ordered SrZr0.5Hf0.5O3 in P4/mmm, no. 123
functional: GGA-PBE
mass density: 6.254 g cm⁻³
average nearest-neighbour interatomic distance: 2.246 Å
lattice constant a: 5.879 Å
unit cell dimension c: 4.156 Å
average nearest-neighbor distance at the 12-coordinate Sr site: 2.939 Å